First-principles data

| Formula | Space group | Case | Theory | Result | lab value |
|---|---|---|---|---|---|
| LaAuAs | P3m1, No. 156 | neutral carbon interstitial defect, pure-element reservoirs, 27-atom supercell | DFT (PBEsol) | formation energy 2.4 eV | - |
| rock-salt InSb | Fm-3m | - | r2SCAN meta-GGA | lattice parameter a 6.089 Å; volumetric mass density 6.962 g cm⁻³; average nearest-neighbour interatomic distance 3.044 Å; average bond length from In to its 6 closest atoms 3.044 Å | InSb (F-43m): density = 5.775 g/cm³ (298 K) |
| HfZrSeSTe2 | C2/m, No. 12 | - | r2SCAN+D3(BJ) | volume per atom 27 Å3/atom | - |
| MnFe3Co2Ni4 | Pmm2 | - | r2SCAN meta-GGA | D(E) averaged from about 0.4 eV below to about 0.4 eV above EF 0.749 states/eV per atom; spin polarization near EF -61.19 %; highest spin magnetic moment among all atomic sites 3.474 μ_B | - |
| BaMg2Sb2 | C2/c, No. 15 | neutral interstitial antimony, pure-element reservoirs, 40-atom supercell | DFT (PBEsol) | formation energy 1.4 eV | - |
| CsYMnBr6 | P312, No. 149 | (11-20) surface plane, film thickness 10.5 Å | r2SCAN+rVV10 | E_vac − E_VBM 6.3 eV | - |
| Sc2Te3 | Immm | (010) surface, 14.4 Å film | r2SCAN meta-GGA | surface energy γ 0.3 J/m² | - |
| Mg6Ir2Ag | P-3m1, No. 164 | - | DFT (PBEsol) | ΔHf -0.2 eV per atom | - |